Computed values

- TiSiC2 (space group P3m1): DFT (PBEsol) (remark: doubtful) mean clamped-ion dielectric constant 14.05, κl,avg (300 K) 87.85 W/mK, lattice thermal conductivity perpendicular to the c axis at 300 K 101.7 W/mK, lattice thermal conductivity parallel to c (300 K) 60.13 W/mK, average κL at 300 K (isotopically pure) 93.98 W/mK, directionally averaged long-wavelength refractive index 3.748
- Li8Te3O (space group Pm-3m): DFT (PBEsol) mean clamped-ion dielectric constant 5.104, directionally averaged long-wavelength refractive index 2.259, birefringence Δn (ne − no) 0.000